compound; space group; theory; interband contribution to ε2 at 0.5 eV; interband contribution to ε2 at 0.75 eV; interband contribution to ε2 at 1 eV; interband contribution to ε2 at 1.25 eV; interband contribution to ε2 at 1.5 eV; interband contribution to ε2 at 2 eV
cubic WFe2Be; Fm-3m, cubic; DFT-r2SCAN; 64; 39; 33; 32; 26; 27